First-principles data

## Ba$_{3}$SrMg$_{4}$ (#123), neutral Mg monovacancy (14-fold site), supercell of 32 atoms
TM results
electronic DOS in a window of about ±0.4 eV centered on the Fermi energy: 1.055 states/eV per atom

## Ta$_{3}$Nb$_{5}$P$_{8}$ (#8)
r2SCAN+SOC results
electronic DOS in a window of about ±0.4 eV centered on the Fermi energy: 0.193 states/eV per atom